Calculated properties

Crystal  Theory  Remark  Shortest bond from adsorbate Mo to surface Mo [Å]  Shortest bond from adsorbate I to surface Mo [Å]  Shortest bond from adsorbate O to surface Mo [Å]  Mo-I bond length within the adsorbate [Å]  Longest Mo-O bond length within the adsorbate [Å]  O-H bond length within the adsorbate [Å]
adsorbed MoO(OH)I$_{2}$ on Mo(321)  rev-vdW-DF2  a bond is so stretched that an adsorbate may be little more than its pieces; some starts fell apart, so it may be short-lived  2.52  2.82  1.94  3.04  2.14  0.98